Computed values

Within DFT (r2SCAN), ordered MoAs<sub>0.4</sub>P<sub>0.6</sub> [P-6m2] (keeping the Ta<sub>5</sub>As<sub>2</sub>P<sub>3</sub> lattice) is found to have a density of states within about 0.2 eV of the Fermi level of 0.490 states/eV per atom.

Within DFT-PBEsol, Cu<sub>4</sub>P [I4/m] (keeping the Cu<sub>4</sub>As lattice) is found to have a density of states within about 0.2 eV of the Fermi level of 0.319 states/eV per atom.